DFT results

Task: estimate the HSE06 result for Al5PtAgRh (space group P3m1) (remark: doubtful: it includes the strain energy of another functional's geometry).
Answer: formation energy -0.63 eV per atom